Simulation summary

crystal, space group, case, theory, remark, calculated band gap [eV]
Ti3FeS6, R-3, -, HSE06, -, 0.00
Zr4BN3, Pm-3m, -, r²SCAN, -, 0.00
TlSb2, P6/mmm, at the lattice parameters of TlBi2, PBEsol, -, 0.00
YbGaO3, Pnma, -, HSE06, "doubtful: a missing or small moment may come from starting with too little spin, or none", 0.00